With r2SCAN+rVV10 with HSE06 band edges, we obtain for NiF2 (101)/PbSb2O6 (11-20) a valence band offset E_v(NiF2) − E_v(PbSb2O6) of -0.918 eV and a conduction band offset E_c(NiF2) − E_c(PbSb2O6) of 1.86 eV. Calculations on MgTe2O5 (001)/PbS (110) with r2SCAN+rVV10 with HSE06 band edges yield a valence band offset E_v(MgTe2O5) − E_v(PbS) of -0.910 eV and a conduction band offset E_c(MgTe2O5) − E_c(PbS) of 1.92 eV. Calculations on P-3m1 Nd2O3(01-11) on I41/amd ZrSiO4(100) with r2SCAN+rVV10 with HSE06 band edges (remark: 4f levels left out) yield a valence band offset E_v(Nd2O3) − E_v(ZrSiO4) of 1.78 eV and a conduction band offset E_c(Nd2O3) − E_c(ZrSiO4) of 0.565 eV. With r2SCAN+rVV10 with HSE06 band edges, we obtain for Sr3SiO (001)/SrTiO3 (110) a valence band offset E_v(Sr3SiO) − E_v(SrTiO3) of 3.51 eV and a conduction band offset E_c(Sr3SiO) − E_c(SrTiO3) of 0.859 eV. With r2SCAN+rVV10 with HSE06 band edges, we obtain for AlSb (110)/NaBr (100) a valence band offset E_v(AlSb) − E_v(NaBr) of 3.26 eV and a conduction band offset E_c(AlSb) − E_c(NaBr) of -0.521 eV. Calculations on R-3m NaInSe2(10-14) on P4/nmm PbClF(001) with r2SCAN+rVV10 with HSE06 band edges yield a valence band offset E_v(NaInSe2) − E_v(PbClF) of 2.14 eV and a conduction band offset E_c(NaInSe2) − E_c(PbClF) of -0.363 eV. With r2SCAN+rVV10 with HSE06 band edges, we obtain for F-43m SiC(110) on Pa-3 SrN2O6(110) a valence band offset E_v(SiC) − E_v(SrN2O6) of 3.81 eV and a conduction band offset E_c(SiC) − E_c(SrN2O6) of 0.256 eV. With r2SCAN+rVV10 with HSE06 band edges, we obtain for Bi2GeO5 (100)/GdTaO4 (001) (remark: 4f levels left out) a valence band offset E_v(Bi2GeO5) − E_v(GdTaO4) of -0.0662 eV and a conduction band offset E_c(Bi2GeO5) − E_c(GdTaO4) of -2.14 eV. Calculations on Ag2BaSnSe4 (010)/InP (111)A, fit 2 with r2SCAN+rVV10 with HSE06 band edges yield a valence band offset E_v(Ag2BaSnSe4) − E_v(InP) of 1.07 eV and a conduction band offset E_c(Ag2BaSnSe4) − E_c(InP) of 0.556 eV. With r2SCAN+rVV10 with HSE06 band edges, we obtain for hexagonal ZnS (10-10) [4H polytype]/Au2O3 (100) a valence band offset E_v(ZnS) − E_v(Au2O3) of 0.177 eV and a conduction band offset E_c(ZnS) − E_c(Au2O3) of 1.12 eV. With r2SCAN+rVV10 with HSE06 band edges, we obtain for Co3O4 (110)/tetragonal BaTiO3 (110), fit 2 a valence band offset E_v(Co3O4) − E_v(BaTiO3) of 0.885 eV and a conduction band offset E_c(Co3O4) − E_c(BaTiO3) of 0.802 eV. With r2SCAN+rVV10 with HSE06 band edges, we obtain for Si (100)/Tl2PtCl6 (110), fit 3 a valence band offset E_v(Si) − E_v(Tl2PtCl6) of 2.04 eV and a conduction band offset E_c(Si) − E_c(Tl2PtCl6) of 0.592 eV. Calculations on AgBr (100)/Ge (100), fit 3 with r2SCAN+rVV10 with HSE06 band edges yield a valence band offset E_v(AgBr) − E_v(Ge) of -1.06 eV and a conduction band offset E_c(AgBr) − E_c(Ge) of 0.210 eV. With r2SCAN+rVV10 with HSE06 band edges, we obtain for Al2Ge2O7 (110)/CsGeI3 (11-20) a valence band offset E_v(Al2Ge2O7) − E_v(CsGeI3) of -2.31 eV and a conduction band offset E_c(Al2Ge2O7) − E_c(CsGeI3) of 2.28 eV. With r2SCAN+rVV10 with HSE06 band edges, we obtain for InN (10-10)/BAs (111)B a valence band offset E_v(InN) − E_v(BAs) of -1.36 eV and a conduction band offset E_c(InN) − E_c(BAs) of -2.43 eV. Calculations on I-42m Cu2CdGeTe4(110) on P63/mmc MoSe2(0001) with r2SCAN+rVV10 with HSE06 band edges yield a valence band offset E_v(Cu2CdGeTe4) − E_v(MoSe2) of 0.658 eV and a conduction band offset E_c(Cu2CdGeTe4) − E_c(MoSe2) of -0.218 eV.